{"compound": "lead monotelluride (PbTe)", "space_group": "Cmcm", "method": "RPA@r2SCAN", "energy relative to the NiAs-type phase [meV/atom]": 0.660}
{"compound": "Te₂Se", "space_group": "P6₃mc", "system": "+1.5% [0001] uniaxial strain", "method": "HSE06+D3", "average Poisson strain [%]": -0.149}
{"compound": "ordered NbCoSi₀.₅Ge₀.₅", "space_group": "P-4m2", "system": "uniaxial [001] strain of +2.4%, laterally clamped", "method": "HSE", "remark": "doubtful", "electron effective mass m* [m₀]": 1.35}
{"compound": "ZrHf₂SiC₄", "space_group": "P3m1", "system": "P3m1 atomic arrangement with 40% mixed pairs", "method": "HSE", "ΔE relative to the P3m1 ordered structure (20% unlike pairs) [meV/atom]": 0.842}
{"compound": "Ni₂Co₂Fe₃Mn₃", "space_group": "P4mm", "system": "under biaxial strain of -0.75% in the (001) plane", "method": "SevenNet-l3i5 (machine-learned potential)", "energy relative to the unstrained structure [meV/atom]": 0.618, "half-trace of the in-plane stress tensor (compression negative) [GPa]": -1.225}
{"compound": "SnGaYSi", "space_group": "P4/mmm", "system": "under biaxial strain of +1% in the (110) plane", "method": "HSE", "energy relative to the unstrained structure [meV/atom]": 2.182, "half-trace of the in-plane stress tensor (compression negative) [GPa]": 1.632}
{"compound": "trinickel silicide (Ni₃Si)", "space_group": "Fm-3m", "system": "cell parameters taken from Mn₃Si", "method": "r²SCAN", "calculated band gap [eV]": 0.00, "experimental value": "unstrained Ni3Si (Pm-3m): band gap = 0 eV (metallic, no gap)"}
{"compound": "CdMg₂GeS₄", "space_group": "Cm", "system": "under biaxial strain of +3% in the (001) plane", "method": "vdW-DF-C09", "calculated direct band gap [eV]": 0.898}
{"compound": "BiCu₂SbS₂F₄", "space_group": "Amm2", "method": "PET-MAD-S 1.6 (machine-learned potential)", "V/N [Å³ per atom]": 17.3}
{"compound": "Ir₇Cu", "space_group": "Fm-3m", "system": "under biaxial strain of -2% in the (001) plane", "method": "HISS+SOC", "calculated band gap [eV]": 0.00}
{"compound": "SnNaPO₅", "space_group": "C2/c", "method": "LDA", "remark": "doubtful: it includes the strain energy of another functional's geometry", "ΔHf [eV per atom]": -2.35}
{"compound": "Fr2PdF5", "space_group": "P4/mmm", "system": "-1% biaxial strain in the (001) plane", "method": "PET-MAD-S 1.6 (machine-learned potential)", "V/N [Å³ per atom]": 21.6}
{"compound": "Al₂Cu₃RhHf₂", "space_group": "P3m1", "method": "PET-OMat-S (machine-learned potential)", "K0 [GPa]": 137}
{"compound": "SnCo₇", "space_group": "Fm-3m", "method": "r²SCAN", "magnetic moment [μB/atom]": 1.45}
{"compound": "HfPd4In3", "space_group": "R-3m", "method": "PET-OMAD-S (machine-learned potential)", "K0 [GPa]": 135}
{"compound": "Ga₆InN₄As₃", "space_group": "R3m", "system": "(0001) in-plane biaxial strain of +1%, no out-of-plane cell relaxation", "method": "r²SCAN", "D(E) averaged from about 0.4 eV below to about 0.4 eV above EF [states/eV per atom]": 0.089, "energy relative to the unstrained structure [meV/atom]": 2.438, "half-trace of the in-plane stress tensor (compression negative) [GPa]": 2.337}
{"compound": "ordered In₀.₆Ga₀.₄Sb", "space_group": "I-4m2", "system": "sheared by +1.5% between the [110] and [001] axes", "method": "WC", "calculated band gap [eV]": 0.00}
{"compound": "BiIn₄As₂Sb", "space_group": "P-4m2", "method": "MACE-MPA-0 (machine-learned potential)", "C44 [GPa]": 21.38, "Hill-averaged Poisson ratio": 0.344, "aggregate compressional wave velocity VP [km s⁻¹]": 3.314, "transverse wave speed cT in a polycrystalline solid [km s⁻¹]": 1.615, "Debye temperature derived from elastic moduli [K]": 167.0}
{"compound": "AlZnRh₄Sc₂", "space_group": "R-3m", "system": "cell parameters taken from Sc₂Rh₄ZnSn", "method": "r²SCAN", "D(E) averaged from about 0.2 eV below to about 0.2 eV above EF [states/eV per atom]": 0.320, "Voigt–Reuss–Hill shear modulus [GPa]": 67.31, "Young's modulus (Voigt–Reuss–Hill average) [GPa]": 173.5, "C11 [GPa]": 227.0, "C12 [GPa]": 93.11, "C13 [GPa]": 91.55}
{"compound": "CdSnMg₂Se₄", "space_group": "C2/m", "method": "HSE", "V/N [Å³ per atom]": 22.8}
{"compound": "Ta₅PbC₃Ge₃", "space_group": "P3m1", "method": "r²SCAN", "ΔHf [eV per atom]": 0.18}
{"compound": "GaSe₂", "space_group": "P1", "system": "+2.4% [100] uniaxial strain", "method": "r²SCAN", "hole effective mass (harmonic mean over directions) [m₀]": 1.631, "energy relative to the unstrained structure [meV/atom]": 3.261, "axial stress under uniaxial loading (tensile positive) [GPa]": 1.705}
{"compound": "Al2B4As3PSb2", "space_group": "Cm", "method": "r2SCANh+SOC", "calculated band gap [eV]": 1.05}
{"compound": "ZrTiCN", "space_group": "R3m", "method": "RPA@r2SCAN", "ΔHf [eV per atom]": -1.38}